{"compound": "O3W", "space_group": "P4/nmm, no. 129", "system": "-2% biaxial strain in the (001) plane", "method": "SevenNet-0 (machine-learned potential)", "elastic strain energy [meV per atom]": 16.73, "mean in-plane stress (negative in compression) [GPa]": -9.163}
{"compound": "Cd3Se4Zn", "space_group": "I-42m, no. 121", "system": "-1.6% uniaxial strain along [110]", "method": "CHGNet 0.3.0+D3(BJ) (machine-learned potential)", "elastic strain energy [meV per atom]": 0.331, "stress along the uniaxial loading direction (positive for tension) [GPa]": -0.236}
{"compound": "Ag2Cu3", "space_group": "R-3m, no. 166", "system": "+3.38% shear strain between [1-100] and [0001]", "method": "EAM (force field)", "elastic strain energy [meV per atom]": 1.548, "shearing stress [GPa]": 0.998}
{"compound": "SSe5Sn3", "space_group": "R3, no. 146", "system": "+1.5% biaxial strain in the (0001) plane, other dimensions held", "method": "PET-OMAD-S+D3(BJ) (machine-learned potential)", "elastic strain energy [meV per atom]": 4.634, "mean in-plane stress (negative in compression) [GPa]": 2.110}
{"compound": "C5GeSi6", "space_group": "Cm, no. 8", "system": "-4.5% biaxial strain in the (010) plane, other dimensions held", "method": "PET-OMAD-S (machine-learned potential)", "elastic strain energy [meV per atom]": 77.02, "mean in-plane stress (negative in compression) [GPa]": -25.42}
{"compound": "As3Ga3In2N2", "space_group": "Imm2, no. 44", "system": "+1% uniaxial strain along [100]", "method": "DFT-PBE", "elastic strain energy [meV per atom]": 0.654, "stress along the uniaxial loading direction (positive for tension) [GPa]": 1.004}
{"compound": "AgLiNb2O6", "space_group": "R32, no. 155", "system": "+1% uniaxial strain along [0001]", "method": "PET-OMat-S (machine-learned potential)", "elastic strain energy [meV per atom]": 0.590, "stress along the uniaxial loading direction (positive for tension) [GPa]": 1.611}
{"compound": "LaB3O6", "space_group": "C2/c", "system": "+2.4% biaxial strain in the (001) plane", "method": "PET-OMAD-S (machine-learned potential)", "elastic strain energy [meV per atom]": 2.145, "mean in-plane stress (negative in compression) [GPa]": 0.734}
{"compound": "C4Ge3Si7", "space_group": "Imm2, no. 44", "system": "+3% biaxial strain in the (001) plane", "method": "MACE-MPA-0 (machine-learned potential)", "elastic strain energy [meV per atom]": 10.64, "mean in-plane stress (negative in compression) [GPa]": 3.877}
{"compound": "3R-MoSe2", "space_group": "R3m, no. 160", "system": "+2% biaxial strain in the (0001) plane", "method": "DFT (LDA)", "elastic strain energy [meV per atom]": 10.19, "mean in-plane stress (negative in compression) [GPa]": 4.322}
{"compound": "MoO6W", "space_group": "P4cc, no. 103", "system": "+1% biaxial strain in the (001) plane", "method": "SevenNet-0 (machine-learned potential)", "remark": "doubtful", "elastic strain energy [meV per atom]": 0.802, "mean in-plane stress (negative in compression) [GPa]": 1.542}
{"compound": "O5TiW", "space_group": "Pmn21, no. 31", "system": "+1.2% biaxial strain in the (001) plane", "method": "DFT-PBE", "elastic strain energy [meV per atom]": 2.454, "mean in-plane stress (negative in compression) [GPa]": 2.600}
{"compound": "In6AlAs4Sb3", "space_group": "R3m", "system": "-2% biaxial strain in the (0001) plane", "method": "PET-OMat-S (machine-learned potential)", "elastic strain energy [meV per atom]": 7.637, "mean in-plane stress (negative in compression) [GPa]": -1.978}
{"compound": "Ba2O6TiZr", "space_group": "P4/mmm, no. 123", "system": "-1.5% biaxial strain in the (110) plane, other dimensions held", "method": "rigid-ion Morse (force field)", "elastic strain energy [meV per atom]": 8.122, "mean in-plane stress (negative in compression) [GPa]": -6.591}
{"compound": "CoGeNiSi", "space_group": "P21, no. 4", "system": "+2% biaxial strain in the (001) plane, other dimensions held", "method": "DFT-PBEsol", "remark": "doubtful", "elastic strain energy [meV per atom]": 11.30}
{"compound": "SiGe3", "space_group": "P3m1", "system": "+1.5% biaxial strain in the (0001) plane", "method": "Tersoff (force field)", "elastic strain energy [meV per atom]": 5.764, "mean in-plane stress (negative in compression) [GPa]": 2.743}
{"compound": "AuCu3Sn4", "space_group": "Pmma, no. 51", "system": "+2% biaxial strain in the (001) plane, other dimensions held", "method": "PET-MAD-S 1.6 (machine-learned potential)", "elastic strain energy [meV per atom]": 8.819, "mean in-plane stress (negative in compression) [GPa]": 3.391}
{"compound": "MoS2Se2W", "system": "sheet, -0.8% biaxial strain in its plane", "method": "Stillinger-Weber (force field)", "elastic strain energy [meV per atom]": 1.705, "mean in-plane 2D stress (positive = tensile) [N/m]": -1.170}
{"compound": "N8PbSi5", "space_group": "R-3m, no. 166", "system": "+1.5% biaxial strain in the (0001) plane", "method": "DFT-r2SCAN", "elastic strain energy [meV per atom]": 8.481, "mean in-plane stress (negative in compression) [GPa]": 9.397}
{"compound": "InAlP2", "space_group": "P-4m2", "system": "-1% uniaxial strain along [001]", "method": "revPBE+D3(BJ)", "elastic strain energy [meV per atom]": 0.460, "stress along the uniaxial loading direction (positive for tension) [GPa]": -0.625}
{"compound": "InN5Sc4", "space_group": "I4/mmm, no. 139", "system": "+1% uniaxial strain along [110]", "method": "PET-OMat-S+D3(BJ) (machine-learned potential)", "elastic strain energy [meV per atom]": 1.146, "stress along the uniaxial loading direction (positive for tension) [GPa]": 3.129}
{"compound": "Co5Pd3", "space_group": "Pm", "system": "-0.5% biaxial strain in the (100) plane", "method": "MEAM (force field)", "elastic strain energy [meV per atom]": 0.711, "mean in-plane stress (negative in compression) [GPa]": -1.815}
{"compound": "Na2PtO2", "space_group": "Immm", "system": "+2.4% biaxial strain in the (001) plane, other dimensions held", "method": "PET-OMAD-S (machine-learned potential)", "elastic strain energy [meV per atom]": 9.949, "mean in-plane stress (negative in compression) [GPa]": 4.645}
{"compound": "NaI", "space_group": "Fm-3m", "system": "-1% biaxial strain in the (111) plane", "method": "PET-OMAD-S+D3(BJ) (machine-learned potential)", "elastic strain energy [meV per atom]": 0.583, "mean in-plane stress (negative in compression) [GPa]": -0.304}